Computed values

When an O atom (neighbours Ga at 1.87 Å (which has 4 O), Ga at 1.89 Å (4 O), Zn at 1.96 Å (4 O)) in underdense amorphous InGaZnO₄ of density 5.24 g/cm³ (melt-quench model no. 2, without defects, 1 eV smearing, energy calibration from the experimental ZnO peak position) is calculated with r2SCAN with half a core hole (remark: not checked against measurements; a learned potential made the glass), the absolute height of the 1st of 3 peaks in the oxygen K-edge absorption spectrum is 1.16 Mb, the O K-edge XAS intensity at the top of peak 2 of 3 (as a cross section) is 0.85 Mb and the O K-edge XANES peak cross-section (peak 3 of 3) is 0.87 Mb.